Computed values

Crystal; Symmetry; System; Theory; Result
MnFeP2Te6; -; sheet; PBE; "mean nearest-neighbor separation 2.510 Å; geometric thickness (center to center of the outermost atoms) 3.128 Å; lattice constant a 6.789 Å; Fe–neighbour distance averaged over the 6 closest atoms 2.566 Å; Mn–neighbour distance averaged over the 6 closest atoms 2.697 Å"
Pt4SSe7; Pm; sheet, 1 layer; r2SCAN+D3(BJ); "mean nearest-neighbor separation 2.469 Å; geometric thickness (center to center of the outermost atoms) 2.688 Å; lattice constant a 6.349 Å; lattice parameter b 7.331 Å"
SrBiO₂I(100); Cmcm; 5.9 Å film; r2SCAN; "mean nearest-neighbor separation 2.449 Å; slab thickness between the outermost nuclei 8.904 Å; shortest interatomic distance d_min 2.065 Å"
NiW(110); P4/mmm; 11.2 Å film; PBEsol; "mean nearest-neighbor separation 2.550 Å; slab thickness between the outermost nuclei 9.235 Å; shortest interatomic distance d_min 2.476 Å"
CdSe (cadmium selenide); -; film, in (110) orientation,, about 8 Å thick, with Te for the outermost Se; PBEsol; "mean nearest-neighbor separation 2.775 Å; geometric thickness (center to center of the outermost atoms) 6.761 Å; substituent–host nearest-neighbor distance in the film 2.889 Å"
WC-type niobium mononitride(11-20); -; 7.4 Å film; PBE; "mean nearest-neighbor separation 2.144 Å; slab thickness between the outermost nuclei 5.720 Å; shortest interatomic distance d_min 2.052 Å"
Zr₃CN; -; film, in (0001) orientation,, about 10 Å thick, with Si for the outermost C; PBEsol; "mean nearest-neighbor separation 2.268 Å; geometric thickness (center to center of the outermost atoms) 11.25 Å; substituent–host nearest-neighbor distance in the film 2.640 Å"
Nb2WMo2; R-3m; (0001) surface, 13.8 Å film; PBEsol; "mean nearest-neighbor separation 2.661 Å; slab thickness between the outermost nuclei 12.32 Å; shortest interatomic distance d_min 2.478 Å"
Li₄SrN₂(110); I4₁/amd; 5.3 Å film; PBEsol; "mean nearest-neighbor separation 1.969 Å; slab thickness between the outermost nuclei 5.268 Å; shortest interatomic distance d_min 1.814 Å"
PdTaNbS₆; Cm; two-dimensional crystal, 1 layer; r2SCAN+D3(BJ); "mean nearest-neighbor separation 2.400 Å; geometric thickness (center to center of the outermost atoms) 3.632 Å; lattice constant a 3.276 Å; lattice parameter b 18.19 Å"
MoP; P-6m2; (11-20) surface, 9.7 Å film; PBE; "mean nearest-neighbor separation 2.429 Å; slab thickness between the outermost nuclei 8.399 Å; shortest interatomic distance d_min 2.378 Å"
ZnSnO₃ (zinc metastannate); -; film, in (001) orientation,, about 12 Å thick, with S for the outermost O; PBEsol; "mean nearest-neighbor separation 2.002 Å; geometric thickness (center to center of the outermost atoms) 11.49 Å; substituent–host nearest-neighbor distance in the film 2.407 Å"